Within rev-vdW-DF2, the band of the antisymmetric Ge-H stretch of GeH3 bonded to Ge (4 modes per cell) at the reacting site after the step Ge2H6(g) → GeH3* + GeH3* (at the two atoms of one dimer (bare Ge and bare Ge)) on otherwise H-passivated Ge(001)-(2×1) surface (simulation cell of 2.6 nm²) (remark: not checked against measurements; the product may have lower forms) is found to have an infrared intensity I<sub>⊥</sub> (per cell, field perpendicular to the surface plane) of 16 km/mol.
an O vacancy with added NH near the interface of Al2O3 on cation-terminated In0.5Ga0.5As(001) (0.1 Å below interface 1 on the In<sub>0.5</sub>Ga<sub>0.5</sub>As side, top Al<sub>2</sub>O<sub>3</sub>/cation-terminated In<sub>0.5</sub>Ga<sub>0.5</sub>As(001) interface) was studied in HSE06 (remark: one site in one model), where its net spin magnetic moment in charge state 0 equals 0.00 μB.
Within r2SCAN, Ag<sub>Al</sub> in B3 aluminium phosphide is found to have a d<sub>min</sub>(Ag–P), q = +1 of 2.49 Å, an off-centre displacement of the Ag atom at charge +1 of 0.01 Å, a d<sub>min</sub>(Ag–P), q = -1 of 2.44 Å, an off-centre displacement of the Ag atom at charge -1 of 0.04 Å, a d<sub>min</sub>(Ag–P), q = -2 of 2.43 Å and an off-centre displacement of the Ag atom at charge -2 of 0.05 Å.
polar o-ZrO<sub>2</sub> with 12.5% of the cations replaced by Ti ((111) film, 0% biaxial strain, Zr<sub>28</sub>Ti<sub>4</sub>O<sub>64</sub> SQS cell, homogeneous polarization switching via the tetragonal phase) was studied in r2SCAN (remark: the same calculation in r2SCAN+rVV10 missed its lab check; real films switch at far lower fields), where its intrinsic coercive field from the maximum slope of the switching path, forward equals 11.3 MV/cm and its E<sub>c</sub> (intrinsic, max. path slope, backward) equals 7.8 MV/cm.
Within r2SCAN ΔSCF on HSE06 geometries, a Si atom (bonded to 1 O at 1.83 Å and 3 C at 1.85 to 1.86 Å; 1.9 Å from the defect's centre; 2.3 Å into the 4H-SiC from the interface) at a C vacancy (charge +1; spin moment 1 μB; 2.2 Å into the 4H-SiC from the interface) in a stack of SiO<sub>2</sub>/4H-SiC(11-20) interface (remark: atoms' shifts narrowly missed their lab check; one small model of the interface; the mean of any spin-split line; atoms move off their sites; the frozen core made Si's shifts 12% too large in test molecules) is found to have a ΔE<sub>B</sub>(Si 2p) relative to the same atom in the defect-free system of 1.50 eV.
B<sub>C</sub>-Sn<sub>C</sub> in cubic diamond (carbon) (charge +1, atom: C with 1 B at 1.53 Å, 3 C at 1.54 to 1.59 Å and 1 Sn at 2.48 Å, 1.5 Å from the defect) was studied in HSE06 ΔSCF on r2SCAN geometries (remark: such values missed their lab check; one k-point can split like atoms by about 0.3 eV), where its C 1s binding energy shift with respect to the pristine bulk equals 0.64 eV.
Ta adatom on free-standing monolayer 2H-MoS<sub>2</sub> was studied in rev-vdW-DF2 (remark: the adatom has sunk in, nearly as a split interstitial; the same atoms are lower as another defect; such values missed their lab check), where its (−/0) acceptor level above the valence band equals 1.71 eV, its (−/0) acceptor level below the conduction band equals 0.01 eV and its vacuum-referenced (0/-1) charge transition level equals -4.45 eV.
interstitial H near Si<sub>3</sub>N<sub>4</sub> on polar GaN faces (1.0 Å from interface 1 into the amorphous Si<sub>3</sub>N<sub>4</sub>, Ga-polar (0001) GaN/Si<sub>3</sub>N<sub>4</sub>, 1 N neighbours in charge state +1, 1 Si in charge state -1, Fermi level at the valence-band maximum of GaN, referenced to H<sub>2</sub> molecules) was studied in r2SCAN (remark: one site in one model; the defect moves or rebonds away from this site; not checked against measurements), where its E^f (q = 0) equals 1.69 eV and its E^f (q = -1) equals 2.44 eV.
Within LDA, rock salt GaN with Ca on 33.3% of the cation sites and Nb on 16.7% of the cation sites (stress-free, one quasi-random Ga24Ca16Nb8N48 cell) (remark: not checked against measurements) is found to have an a of 4.512 Å.
Within PBEsol, the band of the antisymmetric W-O stretch of O bonded to Ga and W (mixed with the Ga-O stretch of O bonded to Ga and W; one mode per cell) at the reacting site after the step O-H* + O-WF5* → (O)2WF4* + HF (earlier: WF6 binds at O-H and loses F as HF) on amorphous InGaZnO<sub>4</sub> slab bearing 6.9 OH per square nanometer of surface (simulation cell of 1.2 nm²) (remark: not checked against measurements; one small patch, and a learned potential made the glass; the product may have lower forms) is found to have an infrared intensity I<sub>⊥</sub> (per cell, field perpendicular to the surface plane) of 7.8 km/mol.
H<sub>i</sub> in bromellite (beryllia) (charge -1, atom: Be with 1 H at 1.43 Å and 4 O at 1.68 to 1.85 Å, 1.4 Å from the defect) was studied in r2SCAN ΔSCF (remark: such values missed their lab check, which had only other elements; functionals differ on Be's initial-state shifts), where its initial-state contribution to the Be 1s core-level shift relative to the perfect crystal equals -0.55 eV and its final-state contribution to the Be 1s core-level shift relative to the perfect crystal equals -0.34 eV.
Within r2SCAN-D4//ωB97X-D3(BJ), the gas-phase oxygen transfer Ru(CH3)Cp(CO) + N2O → RuO(CH3)Cp(CO) + N2 (remark: the same calculation in ωB97M-V missed its lab check on transition metals' reaction enthalpies) is found to have a ΔH<sub>rxn</sub> at 298 K of -151.8 kJ/mol.
AB-type Ru-on-Ru(10-11) thermal ALD (A = Ru(acac)3, B = H<sub>2</sub>O) (doses: 10 Pa for 2 s then 100 Pa for 10 s, with 5 s purges, acac: acetylacetonate) was studied in a mean-field microkinetic model on optB88-vdW//rev-vdW-DF2 (worse than guessing on published processes) (remark: this model missed its lab check; the precursor already loosens a ligand as it lands; the model has no sink for the precursor's carbon, so any that stays limits growth; no growth of Ru, with solid C favoured; that may be false, as this functional puts deposition too far uphill), where its net growth per cycle of ruthenium at a deposition temperature of 100 °C equals 0.00 atoms/nm².
Within r2SCAN, an O atom (bonded to 1 In and 2 Ga at 1.84 to 2.13 Å) in amorphous In-Ga-O with In:Ga = 1:5 (undefected host, quenched structure no. 6) (remark: such values missed their lab check; a learned potential made the glass) is found to have a ¹⁷O quadrupolar coupling constant C_Q of 5.45 MHz and an EFG asymmetry parameter η of 0.29.
Within r2SCAN, an unsaturated bond on a Si atom bonded to three other Si atoms, close to the interface of HfO<sub>2</sub> on Si(001) (0.7 Å into the Si from interface 2, the lower (001) face of Si against HfO2, total charge -1, reaction: Si-H + H in a bond of the channel → bare Si + H2) (remark: one path at one site in one model; only one step of a longer route, starting from an intermediate; the same calculation in HSE06 missed its lab check) is found to have an energy of the initial state relative to the neutral dangling bond alone, H2 in the gas and an electron at the conduction edge of Si of -0.74 eV and an energy of the transition state relative to the neutral dangling bond alone, H2 in the gas and an electron at the conduction edge of Si of 0.19 eV.
Within rev-vdW-DF2//r2SCAN+rVV10, CF<sub>2</sub> on α-quartz SiO<sub>2</sub>(0001) with 9.7 F per nm² (coverage 0.70 per nm², reacted: CF3 (with F from the surface, on Si)) (remark: not checked against measurements; other products may be lower) is found to have an energy of reactive adsorption from the gas phase, negative for exothermic adsorption of -0.75 eV.